Simulation summary

Calculations on the (100) surface plane of ErCrCoSi2 in Cmme with r2SCAN yield a surface energy of 1.81 J/m2. Calculations on the (01-12) surface plane of AlSi3C3N in R3m with r2SCAN (remark: may be polar) yield a surface energy of 3.47 J/m2. Calculations on the (011) surface plane of lithium tetraiodoindate in P21/c with r2SCAN+rVV10 yield a surface energy of 0.12 J/m2. Calculations on the (100) surface plane of Ba5Sb4 in Cmce with r2SCAN+rVV10 yield a surface energy of 0.64 J/m2. With PBEsol, we obtain for the (115) surface plane of V7Tc7Ni3Al4B14 in Amm2 (nonmagnetic calculation) a surface energy of 2.61 J/m2. With r2SCAN, we obtain for the (100) surface of Hf3Ti4Fe16In in P-43m a surface energy of 2.47 J/m2. Calculations on the (101) surface plane of Ga2Ge2Te in I41/amd with r2SCAN yield a surface energy of 0.75 J/m2. With r2SCAN, we obtain for the (110) surface plane of BaGeSb2 in I-42d a surface energy of 0.32 J/m2. Calculations on the (110) surface plane of SrTa2H6 in Fd-3m with r2SCAN (remark: perhaps lowered by a distortion) yield a surface energy of 1.09 J/m2. Calculations on the (021) surface plane of BiPaS4 in Pmc21 with r2SCAN+rVV10 yield a surface energy of 0.55 J/m2. With r2SCAN+rVV10, we obtain for the (111) surface plane of Y4CoPd3Sb4 in P-43m a surface energy of 1.59 J/m2. With r2SCAN+rVV10, we obtain for the (110) surface plane of Sr2HfS4 in I-42d a surface energy of 0.41 J/m2. With r2SCAN, we obtain for the (0001) surface plane of CoIr2 in P63mc a surface energy of 1.84 J/m2. Calculations on the (210) surface of Be2Sn2As3P in C2 with r2SCAN+rVV10 yield a surface energy of 1.05 J/m2. With r2SCAN, we obtain for the (111) surface plane of Co7Pt in Fm-3m a surface energy of 2.12 J/m2. With r2SCAN, we obtain for the (001) surface plane of Ca2TiTcO6 in P21/c (remark: may be polar) a surface energy of 1.40 J/m2. Calculations on the (310) surface of CsAsTe in I-4 with r2SCAN+rVV10 (remark: perhaps lowered by a distortion) yield a surface energy of 0.16 J/m2. With r2SCAN, we obtain for the (10-1) surface plane of Mn3Pd in Immm a surface energy of 1.69 J/m2. Calculations on the (010) surface of Na4CdO3 in Imm2 with r2SCAN+rVV10 yield a surface energy of 0.69 J/m2. Calculations on the (210) surface plane of VMn3Co8Si4 in Pm-3m with r2SCAN yield a surface energy of 2.71 J/m2. Calculations on the (120) surface plane of ordered Hg0.2Cd0.8S in I-4 with r2SCAN+rVV10 yield a surface energy of 0.54 J/m2. With r2SCAN, we obtain for the (20-23) surface plane of Co2BeB in P-6m2 a surface energy of 2.19 J/m2. With r2SCAN, we obtain for the (10-12) surface of LiLaGe in P63mc a surface energy of 0.94 J/m2. Calculations on the (001) surface of Mn3Al in I4/mmm with r2SCAN yield a surface energy of 1.91 J/m2.